Calculated properties

According to r²SCAN, an In atom (neighbours O at 2.04, 2.09, 2.12, 2.17 and 2.22 Å; H at 2.45 Å; nearest metal Zn at 2.91 Å; 2.45 Å from the defect) at interstitial H (charge 0; as H on metal; nearest metals Zn at 1.7 Å, In at 2.4 Å, Ga at 2.5 Å, Ga at 2.6 Å and In at 3.0 Å) in amorphous InGaZnO4 (cooled at 3 K/ps) (remark: a learned potential made the glass; this method's Ga and In couplings were 30 to 70% too small in two measured radicals; the isotropic part lacks core polarization; this form is never the stable one in HSE06) has a ¹¹⁵In isotropic hyperfine coupling constant of -116 MHz, a principal ¹¹⁵In hyperfine coupling constant of least magnitude of -113 MHz, an intermediate-magnitude principal value of the ¹¹⁵In hyperfine tensor of -114 MHz and a ¹¹⁵In HFCC (largest-magnitude principal component) of -120 MHz.